With r²SCAN+SOC, we obtain for Hf substituting for Ti in Ti8Co2PdSb4 (space group C2) (1 in 16) a DOS within ~0.4 eV of EF of 0.846 states/eV per atom.
Calculations on a neutral silicon-on-silver antisite defect in BaMg2AgSi (space group No. 107) (25-atom cell) with rMGGAC yield a DOS within ~0.4 eV of EF of 0.344 states/eV per atom.
Calculations on a neutral vacancy on the iron sublattice (next to 6 Co and 6 Ni) in Fe2Co2PtNi3 (space group No. 25) (32-atom cell) with DFT (r2SCAN) yield a DOS within ~0.4 eV of EF of 0.626 states/eV per atom, a degree of spin polarisation around EF of -58.61 %, a net μ_spin per cell of 46.39 μ_B and a maximum atom-resolved spin moment of 3.262 μ_B.
With DFT (r2SCAN), we obtain for PdCuAg6 (space group Fmmm) (remark: doubtful) a DOS within ~0.4 eV of EF of 0.307 states/eV per atom.
With hybrid DFT (HSE06), we obtain for magnesium incorporated on the indium sublattice in L12 Pt3In (1 in 8) a DOS within ~0.4 eV of EF of 0.577 states/eV per atom.
Calculations on Ta substituting for Hf (next to 6 C) in HfZrCN (space group P3m1) (1 in 8) with r²SCAN+SOC yield a DOS within ~0.4 eV of EF of 0.254 states/eV per atom.
Calculations on Pt substituting for Au (9-fold site) in Sr3Mg4Au4 (space group Immm) (1 in 12) with DFT (r2SCAN) yield a DOS within ~0.4 eV of EF of 0.451 states/eV per atom.
Calculations on YCuAl (space group No. 157) with DFT-LDA yield a DOS within ~0.4 eV of EF of 0.602 states/eV per atom.
With DFT (r2SCAN), we obtain for a neutral titanium-on-silicon antisite defect (next to 5 Si, 1 Ti, 3 W and 1 Zr) in ZrTiW2Si8 (space group No. 21) (24-atom cell) a DOS within ~0.4 eV of EF of 0.321 states/eV per atom.
Calculations on a neutral silver-on-aluminum antisite defect in Ag6GaAl (space group No. 123) (32-atom cell) with HISS yield a DOS within ~0.4 eV of EF of 0.227 states/eV per atom.
With DFT (r2SCAN), we obtain for a neutral Si vacancy (4-fold site) in CaZrFe4Si4 (space group P4/mmm) (40-atom cell) (remark: doubtful: it relaxed to a cell whose proportions differ from the given one's by over 8%) a DOS within ~0.4 eV of EF of 0.506 states/eV per atom, a degree of spin polarisation around EF of -17.73 %, a net μ_spin per cell of 39.15 μ_B and a maximum atom-resolved spin moment of 2.717 μ_B.
Calculations on boron incorporated on the carbon sublattice in Hf2CSb (space group No. 166) (1 in 7) with BEEF-vdW yield a DOS within ~0.4 eV of EF of 0.555 states/eV per atom.
Calculations on a neutral vacancy on the platinum sublattice (site 4 of 4) in Sc2Pt9Zn (space group No. 123) (24-atom cell) with r²SCAN+SOC yield a DOS within ~0.4 eV of EF of 0.641 states/eV per atom.
With SCAN+rVV10, we obtain for Pd substituting for Nb in NbRh3 (space group Pm-3m) (25% Pd) a DOS within ~0.4 eV of EF of 0.905 states/eV per atom.
With vdW-DF-cx, we obtain for FeCo6Ga3 (space group No. 11) a DOS within ~0.4 eV of EF of 0.894 states/eV per atom, a degree of spin polarisation around EF of -43.42 % and a maximum atom-resolved spin moment of 2.717 μ_B.
With rSCAN, we obtain for rock salt hafnium(III) nitride a DOS within ~0.4 eV of EF of 0.293 states/eV per atom.
With r²SCAN+rVV10, we obtain for indium incorporated on the iridium sublattice (site 2 of 2) in Ti6Ir7Al16 (space group No. 225) (1 in 7) a DOS within ~0.4 eV of EF of 0.316 states/eV per atom.
With vdW-DF3-opt1, we obtain for AlB2-type niobium diboride a DOS within ~0.4 eV of EF of 0.335 states/eV per atom.
With AM05, we obtain for Sc4SeS3 (space group No. 221) a DOS within ~0.4 eV of EF of 0.580 states/eV per atom.
With HSEsol, we obtain for a neutral vacancy on the nickel sublattice (12-fold site) in BaNi3Ge2 (space group No. 194) (36-atom cell) a DOS within ~0.4 eV of EF of 0.425 states/eV per atom.
Calculations on IrRh6Zn (space group P4/mmm) with r²SCAN-L yield a DOS within ~0.4 eV of EF of 1.078 states/eV per atom.
Calculations on LaScCu4 (space group Cmmm) with DFT (r2SCAN) yield a DOS within ~0.4 eV of EF of 0.658 states/eV per atom.
Calculations on Sc2Cd (space group Fmmm) with DFT (PBEsol) yield a DOS within ~0.4 eV of EF of 1.315 states/eV per atom.
Calculations on zirconium incorporated on the calcium sublattice in CaYAuSn (space group No. 216) (25% Zr) with WC yield a DOS within ~0.4 eV of EF of 0.610 states/eV per atom.